{"compound": "Mo interstitial defect inside an unsupported 2H-MoS2 monolayer with 2% in-plane biaxial compressive strain", "method": "rev-vdW-DF2", "remark": "the same atoms are lower as another defect; not checked against measurements", "formation enthalpy of the neutral defect with respect to bcc Mo [eV]": 4.94, "formation energy in charge state 0 with the chemical potentials at the Mo-rich limit [eV]": 4.94, "formation energy in charge state 0 with the chemical potentials at the S-rich limit [eV]": 7.58}
{"compound": "C_Se in freestanding 1L WSe2 (2H phase, biaxial strain ε = +2%)", "method": "HSE06", "remark": "not checked against measurements", "formation energy when neutral (from graphite and solid Se) [eV]": 3.39}